First-principles data

At the HSE06@PBE level, a two-dimensional (2D) nanosheet of CdCl2 shows an ionization energy of 8.95 eV.

According to GGA-PBEsol, a two-dimensional (2D) nanosheet of ScGe2SbS5 (under an in-plane biaxial strain of +0.5%) (remark: doubtful) has an ionization energy of 6.46 eV.

At the PBE0@PBE level, a sheet of BO2N (-0.5% uniaxial strain in its plane, at right angles to a shortest lattice vector) (remark: doubtful) shows an ionization energy of 9.08 eV.

According to GGA-PBE, a two-dimensional (2D) nanosheet of MoSe2 has an ionization energy of 5.32 eV.

According to WC, a sheet of CaH4ZnO4 (-0.5% biaxial strain in its plane) has an ionization energy of 4.37 eV.

At the r2SCAN meta-GGA level, a two-dimensional (2D) nanosheet of PbPSe3 (lattice fixed to that of PbPTe3) (remark: doubtful) shows an ionization energy of 5.97 eV.

According to DFT-LDA, a two-dimensional (2D) nanosheet of MoSTe (remark: doubtful) has an ionization energy of 5.74 eV.

According to GGA-PBEsol, a two-dimensional (2D) nanosheet of ordered GaTe0.5Se0.5 (under an in-plane biaxial strain of +3%) (remark: doubtful) has an ionization energy of 5.70 eV.

At the r2SCAN meta-GGA level, a two-dimensional (2D) nanosheet of ordered W0.75Mo0.25Te2 shows an ionization energy of 4.92 eV.

According to PBE+D3, a sheet of Bi4S3Se3 (remark: doubtful) has an ionization energy of 5.79 eV.

At the GGA-PBEsol level, a two-dimensional (2D) nanosheet of ordered BiSbSe0.5STe1.5 shows an ionization energy of 5.33 eV.

According to GGA-PBE, a two-dimensional (2D) nanosheet of GaTe (lattice fixed to that of GaSe) has an ionization energy of 4.46 eV.

According to RPBE, a sheet of Ge2TeSe (+2% uniaxial strain along a shortest lattice vector, other dimensions held) (remark: doubtful) has an ionization energy of 4.43 eV.

According to revTPSS, a two-dimensional (2D) nanosheet of ordered Sn0.5Ge0.5Bi2Te4 has an ionization energy of 4.98 eV.

At the DFT-LDA level, a two-dimensional (2D) nanosheet of SnS shows an ionization energy of 4.59 eV.

According to r2SCAN meta-GGA, a two-dimensional (2D) nanosheet of PtSe2 (lattice fixed to that of PtS2) has an ionization energy of 5.50 eV.

According to HSE06 hybrid DFT, a sheet of SnAs2Se4 (remark: doubtful: the step to a band edge, which was taken from another method's bands, may not hold here) has an ionization energy of 5.48 eV.

According to revTPSS, a sheet of CdSeMoO6 has an ionization energy of 8.49 eV.

According to HSE06@PBE, a two-dimensional (2D) nanosheet of ordered WSe1.5S0.5 (under an in-plane biaxial strain of +4.8%) (remark: doubtful) has an ionization energy of 5.17 eV.

At the PBE+D3(BJ)-ATM+SOC level, a two-dimensional (2D) nanosheet of GeSSe (under an in-plane biaxial strain of +4%) (remark: doubtful) shows an ionization energy of 6.37 eV.

At the PBEsol+D3 level, a two-dimensional (2D) nanosheet of CaMg2I6 shows an ionization energy of 6.49 eV.

According to GGA-PBE, a two-dimensional (2D) nanosheet of Sb2S3 (uniaxial strain of +2.4% parallel to the shortest primitive vector) has an ionization energy of 5.92 eV.

According to vdW-DF-C09, a two-dimensional (2D) nanosheet of O3I has an ionization energy of 8.07 eV.

At the r2SCAN meta-GGA level, a sheet of HfSSe (remark: doubtful) shows an ionization energy of 5.96 eV.

According to PW91, a two-dimensional (2D) nanosheet of SnPtS2Se2 (under an in-plane biaxial strain of +0.8%) has an ionization energy of 5.60 eV.

According to GGA-PBE, a two-dimensional (2D) nanosheet of ordered Sb2Se1.5Te1.5 (remark: doubtful) has an ionization energy of 4.99 eV.

At the HSE06@PBE level, a two-dimensional (2D) nanosheet of Bi2Te3 shows an ionization energy of 5.59 eV.

According to PBE+D3(BJ), a two-dimensional (2D) nanosheet of Sb2Te3 (under an in-plane biaxial strain of +3%) has an ionization energy of 5.10 eV.

According to GGA-PBE, a two-dimensional (2D) nanosheet of ordered In0.5Ga0.5Te has an ionization energy of 5.37 eV.

According to HSE06@PBE, a two-dimensional (2D) nanosheet of BSb has an ionization energy of 4.64 eV.

According to GGA-PBEsol, a two-dimensional (2D) nanosheet of ordered In0.5Ga0.5Se (uniaxial strain of +1.6% parallel to the shortest primitive vector) (remark: doubtful) has an ionization energy of 5.84 eV.

According to GGA-PBE, a two-dimensional (2D) nanosheet of PbO has an ionization energy of 4.67 eV.